DFT results

ferroelectric lithium metatantalate in R3c, No. 161, Cu$_{\mathrm{Ta}}$, with the pure elements as reservoirs; HSE (remark: a hybrid suits this metal reservoir poorly; not checked against measurements); formation energy for E$_{F}$ in the middle of the band gap: 9.95 eV; equilibrium charge state for a mid-gap Fermi level: -3 e; formation energy at the VBM for charge state +4: 7.73 eV; formation energy at the VBM for charge state +3: 8.44 eV; formation energy at the VBM for charge state +2: 9.46 eV; formation energy at the VBM for charge state -2: 15.86 eV
(2×1) O overlayer of 0.5 ML coverage on Mo(110), O in threefold hollows, one impact of a neutral 25 eV Xe atom, incident along the normal, on a line that passes 0.97 Å from Mo 0.1 Å below the top and 1.70 Å from Mo at the top, slab at 0 K, depths below the host's highest atom, negative above it; r²SCAN molecular dynamics (remark: one trajectory, not a mean); distance from the projectile to the nearest atom at 61.2 fs: 2.10 Å; distance from the projectile to the nearest atom at 103.1 fs: 2.58 Å; distance from the projectile to the nearest atom at 187.1 fs: 3.08 Å; distance from the projectile to the nearest atom at 268.1 fs: 3.41 Å; distance from the projectile to the nearest atom at 340.1 fs: 3.59 Å; distance from the projectile to the nearest atom at 412.1 fs: 4.87 Å
amorphous ternary oxide containing gallium and zinc in a mole ratio of 5 to 1, O atom (bonded to 2 Ga and 1 Zn; 3.63 Å from the defect) at interstitial H (charge +1; as a hydroxyl; nearest metals Ga at 2.3 Å, Zn at 2.4 Å, Zn at 2.8 Å, Ga at 3.0 Å and Ga at 3.3 Å); HSE06 on r²SCAN geometries (remark: such values missed their lab check; a learned potential made the glass); oxygen-17 quadrupolar coupling C_Q: 5.34 MHz
monoclinic ZrO2 in P21/c, Au on Zr's site, charge 0, spin 1/2, about C1 symmetry, nucleus: O with 3 Zr at 2.08 to 2.18 Å, 2.71 Å from the atom with the most spin; HSE (remark: this charge is never the stable one); isotropic ¹⁷O hyperfine constant A$_{iso}$: -3.18 MHz; ¹⁷O dipolar hyperfine coupling T (A∥ = a$_{iso}$ + 2T): -3.83 MHz; ¹⁷O quadrupole coupling constant: 1.04 MHz; quadrupolar asymmetry parameter η$_{Q}$: 0.62; net unpaired spin inside the atomic Voronoi polyhedron: 0.020 electrons; l = 0 projected spin population in the atom's PAW sphere: 0.001 electrons
wurtzite gallium(III) nitride in P6$_{3}$mc, No. 186, Mg$_{\mathrm{Ga}}$–Mn$_{\mathrm{Ga}}$ complex, charge -1, spin 2, about Cs symmetry, nucleus: Mg with 4 N at 2.03 to 2.09 Å, part of the defect, 3.13 Å from the atom with the most spin; PBEsol on HSE06 geometries; net unpaired spin inside the atomic Voronoi polyhedron: 0.004 electrons
the gas-phase protolysis RhCl2F + HF → RhClF2 + HCl; collision-limit rate theory on ωB97M-V//ωB97X-D3(BJ) (remark: this method missed its lab check on rates; no saddle was found, and the real rate may be far lower); upper bound on log₁₀(k$_{∞}$/k$_{coll}$) at 100 °C: -7.2; upper bound on log₁₀(k$_{∞}$/k$_{coll}$) at 200 °C: -5.7; upper bound on log₁₀(k$_{∞}$/k$_{coll}$) at 300 °C: -4.8; upper bound on log₁₀(k$_{∞}$/k$_{coll}$) at 400 °C: -4.1
a-InGaZnO (In:Ga:Zn = 5:1:3), O atom (bonded to 2 In and 2 Zn; 3.48 Å from the defect) at interstitial H (charge -1; as a hydroxyl; nearest metals Zn at 2.3 Å, In at 2.6 Å, Ga at 2.8 Å, In at 2.9 Å and Zn at 3.0 Å); r²SCAN (remark: not checked against measurements; a learned potential made the glass; it may ionize in a larger cell; metals trap two of the electrons, and in HSE06 such forms are almost never as stable as charge +1; without the cell's charged background, about 0.2 eV higher per unit of positive charge; with the core hole its sign may differ); initial-state ΔBE(O 1s) vs. the O mean in the defect-free film: 0.13 eV; ΔE$_{B}$(O 1s, initial state) with respect to the same site in the defect-free cell: -0.16 eV
O vacancy with added H and OH near the interface of SiO2 on the polar faces of 4H-SiC, 0.7 Å into the amorphous SiO2 from interface 2, the C face, (000-1), of 4H-SiC against SiO2; HSE (remark: one site in one model; its depth differs with its charge); net spin magnetic moment in charge state 0: 0.00 μB
low-cristobalite SiO$_{2}$(101) carrying 4.9 single (Q³) SiOH groups per 100 Å², reaction O-H* + SiH2(NMe2)2 → O-SiH2(NMe2)* + HNMe2 (first ligand exchange), 1.63 nm² cell; HSE06-D3(BJ)//r²SCAN+rVV10 with a ωB97M-V cluster correction (remark: not checked against measurements); pre-reaction adsorption energy (negative = energetically favorable): -0.90 eV
a-InGaZnO (In:Ga:Zn = 2:3:1), O atom (of those within 4 Å) whose 1s level changes most at an O vacancy (charge 0); LAK with a full core hole on r²SCAN geometries (remark: such values missed their lab check; a learned potential made the glass; some sites may ionize in a larger cell; some sites include a lasting rearrangement of the glass); O K-edge XAS centroid shift std. dev. (1σ, 32 sites): 0.28 eV; ⟨ΔE$_{centroid}$⟩ (O K-edge XAS, same atom with defect minus without, mean over the 6 sites bonded to 2 In and 1 Ga): -0.01 eV; mean change in the first moment of the O K-edge absorption spectrum of each atom on introducing the defect, over the 3 O atoms bonded to 2 In, 1 Ga and 1 Zn: 0.07 eV; ⟨ΔE$_{centroid}$⟩ (O K-edge XAS, same atom with defect minus without, mean over the 3 sites bonded to 3 In and 1 Zn): -0.04 eV; ⟨ΔE$_{centroid}$⟩ (O K-edge XAS, same atom with defect minus without, mean over the 5 sites bonded to 1 In and 2 Ga): -0.05 eV; mean change in the first moment of the O K-edge absorption spectrum of each atom on introducing the defect, over the 4 O atoms bonded to 1 In, 1 Ga and 1 Zn: -0.09 eV
diamond-cubic germanium, Sn$_{\mathrm{Ge}}$–H$_{\mathrm{i}}$ complex, at the measured lattice, charge 0, spin 1/2, about C3v symmetry, nucleus: Ge with 4 Ge at 2.45 to 2.46 Å, 9.14 Å from the atom with the most spin, mean of 3 alike; HSE (remark: this charge is never the stable one; sensitive to the k-mesh; the isotropic part lacks core polarization); isotropic hyperfine coupling A$_{iso}$ of the ⁷³Ge nucleus: -3.20 MHz; anisotropic ⁷³Ge hyperfine coupling constant b (A∥ = a + 2b): -0.42 MHz
amorphous ternary oxide containing indium and zinc in a mole ratio of 5 to 1, In atom (bonded to 6 O; to 7 O without the defect; 3.68 Å from the defect) at an O vacancy (charge +2; the missing O was bonded to 1 In and 2 Zn; nearest metals In at 2.2 Å, Zn at 2.3 Å, Zn at 2.5 Å, In at 3.2 Å and In at 3.7 Å); LAK on r²SCAN geometries (remark: such values missed their lab check, which had only other elements; a learned potential made the glass; the sign means little, as η is near 1); C_Q(¹¹⁵In): -263 MHz